| compound | symmetry | system | functional | remark | result | lab value |
|---|---|---|---|---|---|---|
| SrGaN (1 0 0) surface | P4/nmm | film 9.4 angstroms in thickness | MACE-MPA-0 (machine-learned potential) | - | γ_surf 0.79 J/m2 | - |
| Mn3N (11-20) surface | P-6m2 | film 6.4 angstroms in thickness | PBEsol+DMFT | - | calculated bandgap 0.00 eV | - |
| Ca2NF | Fd-3m | - | r2SCAN | doubtful | harmonic average of the effective mass of holes over crystal directions 2.996 m_0 | - |
| ZrPdNiSn | F-43m | hafnium on the zirconium site (Hf(Zr)), substitution level 1/8 | r2SCAN | - | a 6.442 Å; average nearest-neighbor distance at the 8-coordinate dopant site 2.745 Å; relative change in volume per atom -0.170 % | - |
| MgBiS2Br | - | (100) film, about 13 Å thick (on the ordered crystal's own axes), with La for the outermost Bi | GW (G0W0@PBEsol) | - | calculated minimum direct band gap 3.147 eV | - |
| HgZn2S2Se | R3m | neutral sulfur vacancy (V(S)) (next to 1 Hg and 3 Zn), 24-atom supercell, referenced to the pure elements | r2SCAN | - | E_f 2.25 eV | - |
| TbPd2Sn | Fm-3m | (110) surface, 4.7 Å film | HSE06 | - | net magnetization 1.55 μB per atom | - |
| BaPtN | P42/mmc | lead on the platinum site (Pb(Pt)), substitution level 1/8 | AM05 | doubtful: it includes the strain energy of another functional's geometry | ΔE_sub 3.10 eV | - |
| Ti7FeIn4N4 | C2/m | closely spaced impurity pair | r2SCAN | - | minimum Fe–Fe separation 2.844 Å | - |
| 4H-SiC | - | gold on the silicon site (Au(Si)) (site 2 of 2), substitution level 1/16 | MACE-MPA-0 (machine-learned potential) | - | ΔE_sub 4.32 eV | - |
| AuNi3In | C2/m | - | SevenNet-0 (machine-learned potential) | - | incompressibility 144 GPa | - |
| HfRhAs (0 1 0) surface | Pnma | film 7.8 angstroms in thickness | MGGAC | - | electron work function 4.45 eV | - |
| rhombohedral BN | - | - | r2SCAN+rVV10 | - | a 2.500 Å; cell length c 9.759 Å | a = 2.504, c = 10.01 Å (r-BN) |
| SeS | P212121 | phosphorus on the sulfur site (P(S)) (site 2 of 2), substitution level 1/16 | r2SCAN+D3(BJ) | - | a 6.789 Å; unit cell dimension b 7.354 Å; cell length c 8.459 Å; average nearest-neighbor distance at the 2-coordinate dopant site 2.300 Å; relative change in volume per atom -0.175 % | - |
| MnAlSi (0 1 0) surface | Pnma | film 4.5 angstroms in thickness | PBEsol | doubtful | calculated bandgap 0.00 eV | - |
| Sc2Co3RhSn2 | Fmmm | - | PBEsol+DMFT | - | calculated bandgap 0.00 eV | - |
| Hf5Te4 | I4/m | (110) surface, 22.5 Å film | PBEsol | - | γ_surf 0.63 J/m2 | - |
| HfZrAs2S2 | Imm2 | - | PBEsol | - | D(E) averaged from about 0.2 eV below to about 0.2 eV above EF 0.169 states/eV per atom; G_Hill 74.74 GPa; polycrystalline Young's modulus (Hill) 183.9 GPa; Poisson's ratio νH in the Hill approximation 0.230; isotropic aggregate VP 5.420 km/s; speed of sound (shear waves, polycrystal) 3.209 km/s | - |
| ZrIr | Cmcm | (001) surface, 8.6 Å film | HSE06 | - | electron work function 4.22 eV | - |
| Nb2Co7 | - | (001) film, about 12 Å thick | WC | - | net magnetization 0.78 μB per atom | - |
| Sn2PtSe6 | P-31m | - | optB88-vdW | - | enthalpy of formation -0.35 eV per atom | - |
| Pb4Se3Te | Cmmm | neutral Se-on-Pb antisite (next to 4 Se and 2 Te), 32-atom cell | r2SCAN | - | calculated occupied-unoccupied gap 0.186 eV | - |
| PtGeTe (0 1 0) surface | Pca21 | film 12.6 angstroms in thickness | r2SCAN | - | γ_surf 0.58 J/m2 | - |
| PbSn4S5 (1 0 0) surface | I4 | film 18.3 angstroms in thickness | AM05 | - | electron affinity (EA) 3.39 eV | - |